DFT results

Ag3PdSc3O8 in C2/m, neutral oxygen monovacancy (next to 1 Ag, 1 Pd and 2 Sc), calculated in a cell of 30 atoms by r²SCAN+D3(BJ) => calculated width of the largest electronic gap close to EF 0.999 eV, calculated HOMO-LUMO energy gap ΔEHL 0.999 eV
ZrSe3 (zirconium triselenide) in P2_1/m by HSE06 => calculated width of the largest electronic gap close to EF 1.083 eV, calculated HOMO-LUMO energy gap ΔEHL 1.083 eV [measured: optical gap 1.2 eV (ZrSe3 type, optical absorption)]
AgCu2PS4 in Pmn21, Pd substituting for Cu, 25% Pd by r2SCAN => calculated width of the largest electronic gap close to EF 0.983 eV, calculated HOMO-LUMO energy gap ΔEHL 0.203 eV
rock-salt gallium(III) nitride in Fm-3m, aluminum on the gallium site, Al doping level: 12.5% by HSE06 => calculated width of the largest electronic gap close to EF 2.128 eV, calculated HOMO-LUMO energy gap ΔEHL 2.128 eV [measured: undoped GaN (2H, P63mc): band gap 3.44 eV (direct)]
Ba3In2O5Cl2 in I4/mmm, I substituting for Cl, 1 in 4 by DD-RSH-CAM => calculated width of the largest electronic gap close to EF 4.238 eV, calculated HOMO-LUMO energy gap ΔEHL 4.238 eV
Ga3In3PAs5 in Cm by HSE06 => calculated width of the largest electronic gap close to EF 0.775 eV, calculated HOMO-LUMO energy gap ΔEHL 0.775 eV
Zn2SnCdO4 in Pm by HSE06+D3(BJ) => calculated width of the largest electronic gap close to EF 1.283 eV, calculated HOMO-LUMO energy gap ΔEHL 1.283 eV
Pb7SSe4Te2 in I4mm by HSE06 => calculated width of the largest electronic gap close to EF 0.684 eV, calculated HOMO-LUMO energy gap ΔEHL 0.684 eV